First-principles data

transition-state theory on r2SCAN+rVV10 run on a-SiOₓ (x = 1.75, Si40O70 model), reaction Si-O + HF → Si-F + H-O of one molecule with one Si-O bond, one bond chosen as representative, 1.62 Å long, coordination 4 O at the attacked Si and 2 Si at the leaving O, angle at that O 125° (remark: not checked against measurements; the glass is a bond-switching model; may be several orders of magnitude too high; the attacked bond doesn't fully break; no tunnelling or back reaction) finished: log10(k/s⁻¹) at 25 °C, with the molecule already next to the bond = -9.2, log₁₀ of the pseudo-first-order rate constant per bond in s⁻¹, in equilibrium with gas at 1 bar and 25 °C = -9.2
r2SCAN+rVV10 run on F-terminated Si(111) (one F per surface Si atom), etch step (*Si)SiF3 + H2O(g) → *SiH + SiF3(OH)(g) (H2O breaking the last Si-Si back bond; once the site has reacted with 2 F2), 1.15 nm² supercell (remark: this method missed its lab check on barriers; an adsorbed atom starts beneath the surface; other bonds change too) finished: activation energy E_a with respect to the adsorbed reactant state = 0.58 eV, TS energy relative to isolated reactants = 0.14 eV, largest forward energy span between any two states of the reaction profile, including desorption = 0.58 eV
a collision-limit estimate on PBE0-D3(BJ) run on gas-phase reaction TaF5(PH3) → TaF5 + PH3 (remark: not checked against measurements) finished: log10 of an upper bound on the high-pressure rate constant in s⁻¹ at 200 °C = 10.1, log10 of an upper bound on the high-pressure rate constant in s⁻¹ at 300 °C = 11.1, log10 of an upper bound on the high-pressure rate constant in s⁻¹ at 400 °C = 11.8
r2SCAN+rVV10 run on alpha-GeSe in Pnma, Y on Ge's site finished: d_min(Y–Se), q = +1 = 2.87 Å, Y off-site displacement, q = +1 = 0.63 Å
HSE06 hybrid DFT run on regular silicon-silicon bond near the interface of Si4O5N2 on Si(001), 1.0 Å into the Si from interface 1, total charge 0, reaction: Si-Si + HF → Si-F + H-Si (remark: one path at one site in one model; not checked against measurements) finished: activation barrier in the forward direction = 1.50 eV, reverse activation energy = 1.94 eV, E_FS − E_IS = -0.44 eV
transition-state theory on r2SCAN+rVV10 run on pristine Cu(110), H2 adsorbed, 10 Pa gas pressure, 1.08 nm² cell finished: log10 of the equilibrium fractional coverage by the intact molecule at 250 °C, ignoring reactions = -8.3
optB88-vdW//rev-vdW-DF2 run on Ni(CO) adsorbed on Ni-terminated δ-Ni2Si(100) (axes b < a < c) (remark: the same calculation in rev-vdW-DF2 missed its lab check) finished: formation energy relative to Ni(s), CH4(g), H2O(g) and H2(g) = 0.83 eV
r2SCAN+rVV10 run on initially bare Ru(0001), after adsorbing 23.8 O per nm², 0.76 nm² cell (remark: a rebuilt layer, which a real surface needn't reach; r2SCAN+rVV10's magnetism here may be an artefact) finished: mean Bader charge before the modification, lifted surface Ru bonded to 5 O of the added atoms = -0.06 e, average Bader atomic charge after the modification, for lifted surface Ru bonded to 5 of the added O = 1.89 e, initial (pre-modification) average length of the surviving Ru–Ru back bonds of a lifted surface Ru that gains 5 O from the added atoms = 2.697 Å, Ru–Ru distance following modification, averaged over the intact back bonds of a lifted surface Ru carrying 5 added O = 2.869 Å
r2SCAN-D4//ωB97X-D3(BJ) run on polar dissociation of an isolated B(GeH3)Cl2 molecule to B(GeH3)Cl⁺ and Cl⁻ by electron impact (remark: not checked against measurements) finished: 0 K thermochemical threshold energy = 8.41 eV
scalar-relativistic r2SCAN run on Sc + Se system (two neutral atoms in free space), different orbitals for different spins, lowest state found finished: ⟨S²⟩ at 0.6 Å = 0.76, ⟨S²⟩ at 0.7 Å = 0.75, ⟨S²⟩ at 0.8 Å = 0.75, ⟨S²⟩ at 0.9 Å = 0.75, ⟨S²⟩ at 1 Å = 3.76, ⟨S²⟩ at 1.1 Å = 3.76
LAK ΔSCF on r2SCAN geometries run on amorphous form of InGaZnO4, In atom (with a share of the trapped electrons; neighbours O at 2.15, 2.25, 2.29 and 2.31 Å; nearest metal Zn at 2.88 Å; 2.98 Å from the defect) at interstitial H (charge -1; as a hydroxyl; nearest metals Zn at 2.3 Å, Ga at 2.3 Å, Ga at 2.5 Å, Ga at 2.6 Å and Zn at 2.9 Å) (remark: not checked against measurements; a learned potential made the glass; it may ionize in a larger cell; metals trap two of the electrons, and in HSE06 such forms are almost never as stable as charge +1; without the cell's charged background, about 0.2 eV higher per unit of positive charge) finished: ΔE_B(In 3d) with respect to the pristine-film In average = -0.92 eV
transition-state theory on rev-vdW-DF2//r2SCAN+rVV10 run on hydroxylated monoclinic ZrO2(-111) facet bearing 4.5 bridging OH groups per square nanometer, reaction Ru(tmm)(CO)3 → Ru(tmm)(CO)2* + CO (Ru(tmm)(CO)3 = tricarbonyl(trimethylenemethane)ruthenium) at a full inhibitor layer of aniline (bound by aniline + OH* → C6H6N* + H2O; 2.3 per nm²), less one molecule per cell,, 10 Pa gas pressure, 1.33 nm² cell (remark: not checked against measurements; an unconfirmed saddle; with estimated vibrations) finished: Arrhenius E_a of the reaction from the adsorbed state at 250 °C = 1.90 eV, log10(k/s⁻¹) from the adsorbed state at 250 °C = -5.3, log10 of the rate constant of the reverse reaction in s⁻¹ at 250 °C = 8.5, base-10 logarithm of the reactive sticking coefficient, 250 °C = -14.9